Calculated properties

With r²SCAN, we obtain for NaPtIrO₆ [P3̄1c, #163] a nearest-neighbour bond length d(Ir–O) of 1.92 Å, a nearest-neighbour bond length d(Pt–O) of 1.97 Å and a nearest-neighbour bond length d(Na–O) of 2.42 Å.
With HSE, we obtain for Na₂TaVSe₄ [P6̄m2, #187] a calculated band gap Eg of 0.09 eV.
Calculations on Ho5Tl3 [P63/mcm] with r²SCAN yield a maximum ρλ over the transport axes of 36.9 ×10⁻¹⁶ Ω m².
With r²SCAN, we obtain for Zr6AuBi [I4/mmm] a formation energy from the elements of -0.23 eV per atom.
With r²SCAN, we obtain for Y₆PtCu₂ [Immm, #71] a hyperbolic bandwidth of 0.00 eV and a ⟨ε2^inter⟩ (800–2500 nm) of 35.
With r2SCAN+U, we obtain for CsFePO4·6H2O [Imm2] an average QTAIM charge of Cs of 0.92 e, an average QTAIM charge of Fe of 1.57 e, an average QTAIM charge of H of 0.65 e, an average QTAIM charge of P of 3.86 e and an average QTAIM charge of O of -1.41 e.
Calculations on CaZnGa₆ [P4/mmm, #123] with r²SCAN yield an imaginary part of the interband dielectric function at 3 eV of 22 and an imaginary part of the interband dielectric function at 5 eV of 5.3.
Calculations on MgAu4Zn2Al [R-3m] with r²SCAN yield a modulus of elasticity in shear of 23.4 GPa, an E-modulus of 65.8 GPa, a Poisson coefficient of 0.41, a ρ of 12.5 g/cm3, a bulk modulus under hydrostatic loading of 119 GPa and a universal anisotropic index of 6.7.
With r²SCAN, we obtain for Cs3K2YF9 [P-3m1] a charge-current spin polarization Pj of -100 %.
With r2SCAN+SOC, we obtain for Fe₂CoP [I4̄, #82] a magnetic anisotropy constant K of -0.39 MJ/m³, a magnetocrystalline energy of -0.036 meV per magnetic atom and a spin part of the magnetisation of 1.58 T.
Calculations on LaZrTi [P4/nmm, #129] with r²SCAN yield a plasma frequency ωp of 3.50 eV, an rms electron group velocity at EF of 3.35 ×10⁵ m/s, a resistivity–mean free path product (ρλ) of 14.0 ×10⁻¹⁶ Ω m², a smallest principal plasma frequency of 2.86 eV, a largest principal plasma frequency of 3.78 eV and a figure of merit ρλ along the optimal transport axis of 12.0 ×10⁻¹⁶ Ω m².
With r2SCAN+rVV10 shifted to the HSE06 gap, we obtain for C₁₄H₁₇FN₂O₂S [P2₁, #4] a refractive index for 589 nm light polarised parallel to the b-axis of 1.69, a refractive index at 589 nm in a direction 3° from the a axis of 1.73 and a refractive index n for 589 nm light polarised almost normal to the a–b plane of 1.86.
With r²SCAN, we obtain for W₃P [I4̄2m, #121] (remark: metallic, and in good metals electrons carry most of the heat) a K/G of 2.68, a longitudinal elastic wave velocity (vl) of 5.27 km/s, a transverse sound velocity of 2.63 km/s, a Debye sound velocity vD of 2.95 km/s, a Debye temperature TD of 360 K and an amorphous limit of the lattice thermal conductivity of 0.98 W/(m·K).
Calculations on ScRuCu2 [P4/mmm] with r²SCAN yield a local magnetic moment on Ru of 0.50 μB.
Calculations on Sr₃Mn₂IrO₉ [P3̄m1, #164] with r2SCAN+U yield an unscreened Drude plasma frequency ħω_p of 1.86 eV, a smallest eigenvalue of the unscreened plasma frequency tensor of 1.41 eV, a lowest-energy plasmon of 11.23 eV, a percentage of solar radiation absorbed by an opaque slab of 69 %, a daylight transmission at 10 nm thickness of 56 % and a hyperbolic bandwidth of 0.00 eV.
Calculations on MgAg₄Zn₈ [Pmm2, #25] with r²SCAN yield a distance between nearest zinc atoms of 2.63 Å, a nearest-neighbour bond length d(Ag–Zn) of 2.71 Å and a nearest-neighbour bond length d(Mg–Zn) of 2.71 Å.
Calculations on Sr3Ag3Zn2 [Cmcm] with r²SCAN yield an average Bader volume per Sr atom of 21.7 Å³, an average Bader volume per Ag atom of 32.8 Å³ and an average Bader volume per Zn atom of 23.9 Å³.
Calculations on LaMgAuIn [F-43m] with r²SCAN yield a DOS at EF of 0.37 per eV per atom.
Calculations on V₂Ni₈Pt [C2/m, #12] with r²SCAN yield a cell volume per atom of 11.3 Å³/atom.
Calculations on RaFeN₃ [Cmcm, #63] with r²SCAN yield a calculated band gap Eg of 0.51 eV.
With r²SCAN, we obtain for ScAg2Zn [I-4m2] a hyperbolic bandwidth of 0.00 eV and a ⟨ε2^inter⟩ (800–2500 nm) of 31.
Calculations on Pd₂TiTe₆ [C2/m, #12] with r2SCAN+rVV10 yield a palladium 4d occupation number per atom of 9.1, a DOS-weighted average of E − EF over occupied Pd 4d states of -4.16 eV, a titanium 3d occupation number per atom of 2.7, a DOS-weighted average of E − EF over occupied Ti 3d states of -2.45 eV, a tellurium 5s occupation number per atom of 1.9 and a DOS-weighted average of E − EF over occupied Te 5s states of -11.55 eV.
With r²SCAN, we obtain for Ca₂Pd₃P₄ [I4/mmm, #139] a Fermi-level DOS projected onto Ca 3d orbitals (per eV per Ca atom) of 0.21, a Fermi-level DOS projected onto Pd 4d orbitals (per eV per Pd atom) of 0.31 and a Fermi-level DOS projected onto P 3p orbitals (per eV per P atom) of 0.40.
With r2SCAN+rVV10, we obtain for RbLiCdSe₂ [I4̄m2, #119] a distance to the convex hull of 0.0 meV/atom, a cohesive energy per atom of 3.05 eV per atom and a ρ of 4.57 g/cm3.